monoclinic hafnium dioxide, substitutional Re on the Hf site (Re<sub>Hf</sub>), ground-state structure at each charge state q / HSE (remark: the supercell may bias an open shell's anisotropy; not checked against measurements) / hydrostatic strain-induced shift in formation energy for charge state q = -1 at ΔV/V = -1.5%, with E<sub>F</sub> at the valence band maximum: 41 meV / hydrostatic strain-induced shift in formation energy for charge state q = -1 at ΔV/V = +1.5%, with E<sub>F</sub> at the valence band maximum: -18 meV / formation enthalpy change of the defect in charge state -1 with -2% equibiaxial strain in the (001) plane, Fermi energy at the valence-band edge: 2 meV / formation enthalpy change of the defect in charge state -1 with +2% equibiaxial strain in the (001) plane, Fermi energy at the valence-band edge: -1 meV / formation energy relative to the unstrained crystal at -1% strain under [100] uniaxial stress, charge -1, Fermi energy at the valence band edge: 58 meV / formation energy relative to the unstrained crystal at +1% strain under [100] uniaxial stress, charge -1, Fermi energy at the valence band edge: -58 meV
β-Ga2O3 in C2/m, N on O's site next to Ti on Ga's site, in its lowest form at each charge / HSE (remark: not checked against measurements) / hydrostatic strain-induced shift in formation energy for charge state q = 0 at ΔV/V = -1.5%: 41 meV / hydrostatic strain-induced shift in formation energy for charge state q = 0 at ΔV/V = +1.5%: -40 meV / E<sub>form</sub>(ε<sub>biax</sub> = -2%) − E<sub>form</sub>(ε<sub>biax</sub> = 0), (001) plane, q = 0: 97 meV / E<sub>form</sub>(ε<sub>biax</sub> = +2%) − E<sub>form</sub>(ε<sub>biax</sub> = 0), (001) plane, q = 0: -99 meV / change in defect formation energy at -1% strain under uniaxial stress along [100], charge state 0: 18 meV / change in defect formation energy at +1% strain under uniaxial stress along [100], charge state 0: -17 meV